Re2GaC (P63/mmc), at 2.5 GPa | r2SCAN | change in volume -0.880 %
BeHg$_{3}$Se$_{3}$Te (Cm, monoclinic) | HSE06 | computed band gap 0.54 eV
ordered ZnS$_{0.75}$Te$_{0.25}$ (R3m, rhombohedral), P = 6 GPa | HSE06 | lattice constant a 3.860 Å | lattice constant c 37.95 Å | density 4.936 g/cm³ | mean distance to the nearest neighbour 2.324 Å | shortest distance from S to its first shell of neighbours 2.271 Å | longest distance from S to its first shell of neighbours 2.333 Å
CuK$_{3}$S$_{2}$ (I4$_{1}$/amd, tetragonal) | PBEsol | volume 28.0 Å³ per atom
Fe$_{2}$InN (P6$_{3}$/mmc, hexagonal) | SevenNet-0 (machine-learned potential) | lowest optical phonon at the zone centre (negative if imaginary) -183.8 cm⁻¹
C$_{3}$H$_{5}$ClN$_{2}$O (P2$_{1}$/c, monoclinic) | HSE06+D3 | electron effective mass 2.09 electron masses
Pb$_{2}$S$_{2}$SeZn (Cmc2$_{1}$, orthorhombic), (001) in-plane biaxial strain of -1.5%, no out-of-plane cell relaxation | r2SCAN | electron effective mass 0.38 electron masses
B$_{2}$GaInP$_{4}$ (C2, monoclinic), Amm2-type ordering | HSE06 | volume 16.7 Å³ per atom
Al$_{9}$Cu$_{4}$Ni$_{2}$ (P-3m1, trigonal) | HSE06 | computed band gap 0.00 eV
Zr3TiNb2Ge4 (Amm2) | rev-vdW-DF2 (remark: doubtful: it includes the strain energy of another functional's geometry) | formation energy -0.67 eV per atom
S$_{3}$Se$_{2}$SnTeZn$_{5}$ (Cm, monoclinic) | r2SCAN | electron effective mass 0.28 electron masses
Cs₃RbLi₂BiAs (P3m1, No. 156) | MACE-MPA-0 (machine-learned potential) (remark: without LO-TO splitting) | highest zone-center phonon 244 cm⁻¹